First-principles data

Compound & System & Functional & Remark & Result \\
\hline
amorphous InGaZnO$_4$ (a-InGaZnO$_4$) & Ga atom (bonded to 5 O at 1.82 to 2.01 Å), non-defective cell, melt-quench realization 8 & r2SCAN meta-GGA & such values missed their lab check; a learned potential made the glass & ⁷¹Ga quadrupole coupling C_Q (eQV_zz/h) 29.0 MHz; quadrupolar asymmetry 0.54 \\
a-InGaZnO (In:Ga:Zn = 1:3:2) & Ga atom (bonded to 4 O; 3.51 Å from the defect) at interstitial H (charge +1; as a hydroxyl; nearest metals Ga at 2.3 Å, Zn at 2.4 Å, Ga at 3.3 Å, Zn at 3.3 Å and Zn at 3.4 Å) & LAK on r2SCAN geometries & such values missed their lab check; a learned potential made the glass & ⁷¹Ga quadrupole coupling C_Q (eQV_zz/h) 16.5 MHz \\